the gas-phase dissociation RuO2(OH)⁺ → RuO2⁺ + OH was studied in ωB97M-V//ωB97X-D3(BJ) (remark: not checked against measurements), where its dissociation energy D_0 equals 2.95 eV.